Computed values

Formula & Method & Remark & Result \\
\hline
a-SiZnOx (Si:Zn = 80:20) & r2SCAN+rVV10 & a learned potential made the glass & density 2.613 g/cm³; Young's modulus 58.4 GPa; mean coordination of the cations 3.92; mean bond length 1.681 Å; formation energy -2.74 eV/atom \\
a-Y0.59Sr0.27La0.14Ox & r2SCAN+rVV10 & a learned potential made the glass & density 4.986 g/cm³; Young's modulus 81.6 GPa; mean coordination of the cations 5.78; mean bond length 2.362 Å; formation energy -3.56 eV/atom \\
amorphous silicon magnesium oxynitride (Si0.64Mg0.36O1.017N0.415) & r2SCAN+rVV10 & a learned potential made the glass & density 2.817 g/cm³; Young's modulus 127 GPa; mean coordination of the cations 4.24; mean bond length 1.824 Å; formation energy -2.39 eV/atom \\
amorphous germanium-tellurium (20 at.% Ge and 80 at.% Te) & a learned potential & - & density 5.382 g/cm³; number density 27.79 atoms/nm³; mean coordination 2.595 \\